Simulation summary

With SCAN+rVV10, we obtain for cubic Fe7GaN2 [#225] a N(E) within ~0.4 eV of EF of 0.686 states/eV per atom, a spin polarisation in the vicinity of the Fermi level of -69.16 % and a max. atomic spin moment ms of 3.113 Bohr magnetons.
With GGA-PBEsol, we obtain for hexagonal YbCuSb [#194] (remark: doubtful) a N(E) within ~0.4 eV of EF of 3.941 states/eV per atom.
With GGA-PBEsol, we obtain for Ga substituting for Co in cubic MnCo2Sn [#225] (x_Ga = 12.5%) a N(E) within ~0.4 eV of EF of 0.449 states/eV per atom, a spin polarisation in the vicinity of the Fermi level of 11.20 %, a cell spin magnetic moment of 20.16 Bohr magnetons and a max. atomic spin moment ms of 3.233 Bohr magnetons.
With r²SCAN, we obtain for Ta substituting for Zr in hexagonal Hf3Zr2Ge3 [#193] (1 of 8 replaced) a N(E) within ~0.4 eV of EF of 0.465 states/eV per atom.
With HSE, we obtain for cubic ZnIn2 [#225] (remark: doubtful) a N(E) within ~0.4 eV of EF of 0.270 states/eV per atom.
Calculations on Pt substituting for S (site 2 of 3) in Cu2C3S3 [P-1] (1 in 12) with r²SCAN+SOC yield a N(E) within ~0.4 eV of EF of 0.239 states/eV per atom.
Calculations on rhombohedral Hf2MoFe3 [#166] with GGA-PBEsol (remark: not the ground state) yield a N(E) within ~0.4 eV of EF of 1.064 states/eV per atom, a spin polarisation in the vicinity of the Fermi level of -16.72 % and a max. atomic spin moment ms of 0.674 Bohr magnetons.
Calculations on Zr substituting for Hf in HfGe2 [C2/c] (1 in 10) with r²SCAN yield a N(E) within ~0.4 eV of EF of 0.269 states/eV per atom.
Calculations on a neutral Y monovacancy (site 1 of 2) in monoclinic Y2HfZrN4 [#10] (calculated in a cell of 64 atoms) with GGA-PBEsol (remark: doubtful) yield a N(E) within ~0.4 eV of EF of 0.181 states/eV per atom.
With TM, we obtain for ZrVN2 [I41/amd] (remark: not the ground state) a N(E) within ~0.4 eV of EF of 0.597 states/eV per atom, a spin polarisation in the vicinity of the Fermi level of 51.32 % and a max. atomic spin moment ms of 1.553 Bohr magnetons.
Calculations on tetragonal Ag6SnSb [#123] with GGA-PBEsol (remark: doubtful) yield a N(E) within ~0.4 eV of EF of 0.277 states/eV per atom.
With r²SCAN, we obtain for a neutral Nb monovacancy (site 2 of 7) in orthorhombic Ta3Nb13 [#38] (calculated in a cell of 32 atoms) a N(E) within ~0.4 eV of EF of 1.228 states/eV per atom.
Calculations on C substituting for N in rhombohedral Ca2N [#166] (1 of 16 replaced) with HSE yield a N(E) within ~0.4 eV of EF of 0.235 states/eV per atom.
Calculations on tetragonal Hf2FeIn [#123] with r²SCAN yield a N(E) within ~0.4 eV of EF of 0.731 states/eV per atom.
Calculations on the neutral B interstitial in hexagonal LaIr3Zn2 [#191] (calculated in a cell of 36 atoms) with r²SCAN yield a N(E) within ~0.4 eV of EF of 0.647 states/eV per atom.
Calculations on monoclinic NiSnTe4 [#10] with GAM yield a N(E) within ~0.4 eV of EF of 0.538 states/eV per atom.
Calculations on Li substituting for Fe in L12 Fe3Ga [Pm-3m] (1 in 24) with HSE yield a N(E) within ~0.4 eV of EF of 0.353 states/eV per atom, a spin polarisation in the vicinity of the Fermi level of -34.94 %, a cell spin magnetic moment of 60.58 Bohr magnetons and a max. atomic spin moment ms of 2.893 Bohr magnetons.
With GGA-PBEsol, we obtain for Nb substituting for W (site 2 of 3) in V6W5Mo [C2/m] (1 in 10) a N(E) within ~0.4 eV of EF of 0.950 states/eV per atom.
Calculations on neutral interstitial Hg in cubic Fr2HgF6 [#225] (calculated in a cell of 36 atoms) with r²SCAN (remark: doubtful: the average over energy may be far from the value at the Fermi level itself, and can even change the other way) yield a N(E) within ~0.4 eV of EF of 0.477 states/eV per atom.
Calculations on neutral interstitial Zr in tetragonal ZrTaV2Ge2 [#99] (calculated in a cell of 24 atoms) with r²SCAN+SOC yield a N(E) within ~0.4 eV of EF of 0.544 states/eV per atom.
With r²SCAN, we obtain for Mg substituting for In (next to 4 In and 8 Zr) in Zr5In3 [Cmmm] (16.7% Mg) a N(E) within ~0.4 eV of EF of 0.873 states/eV per atom.
Calculations on B13C2 [R-3m] with DFT-LDA yield a N(E) within ~0.4 eV of EF of 0.218 states/eV per atom.
Calculations on tetragonal Pt4InP [#123] with r²SCAN yield a N(E) within ~0.4 eV of EF of 0.309 states/eV per atom.
With HSEsol, we obtain for tetragonal ZrIn2Ga [#139] a N(E) within ~0.4 eV of EF of 0.253 states/eV per atom.
Calculations on a neutral Pd monovacancy (site 3 of 3) in tetragonal Ca2Pd4AlGe3 [#115] (calculated in a cell of 30 atoms) with r²SCAN yield a N(E) within ~0.4 eV of EF of 0.483 states/eV per atom.
With optB88-vdW, we obtain for W substituting for Ti (14-fold site) in orthorhombic Ti3NbMn4 [#47] (1 of 12 replaced) a N(E) within ~0.4 eV of EF of 0.915 states/eV per atom.
Calculations on a neutral Ag monovacancy (site 1 of 7) in orthorhombic Ag14GaSn [#38] (calculated in a cell of 32 atoms) with SOGGA yield a N(E) within ~0.4 eV of EF of 0.305 states/eV per atom.
With SOGGA, we obtain for Se substituting for Te (next to 3 Ca and 3 La) in hexagonal CaLa3Te4 [#194] (x_Se = 12.5%) a N(E) within ~0.4 eV of EF of 0.587 states/eV per atom.
Calculations on Sn substituting for In (site 4 of 6) in triclinic Au5Ag2In6Sb2 [#1] (1 of 12 replaced) with HSE yield a N(E) within ~0.4 eV of EF of 0.279 states/eV per atom.
With r²SCAN, we obtain for a neutral C interstitial in Ba2LaTi2O7 [I4/mmm] (24-atom cell) a N(E) within ~0.4 eV of EF of 0.140 states/eV per atom.
With GGA-PBEsol, we obtain for cubic ScHfRhZn [#216] a N(E) within ~0.4 eV of EF of 0.690 states/eV per atom.
Calculations on tetragonal HfNi6Sb [#123] with TM yield a N(E) within ~0.4 eV of EF of 0.544 states/eV per atom.